Computed values

r2SCAN predicts that Sc₂Rh₅CuB₂ (P4/mbm) has a 3d-projected electron count per Sc site in the occupied bands of 1.7, a scandium 3d band centre (filled states only, Fermi level at zero) of -2.89 eV, a 4d-projected electron count per Rh site in the occupied bands of 8.3, a rhodium 4d band centre (filled states only, Fermi level at zero) of -3.04 eV, a 3d-projected electron count per Cu site in the occupied bands of 9.7 and a copper 3d band centre (filled states only, Fermi level at zero) of -2.44 eV.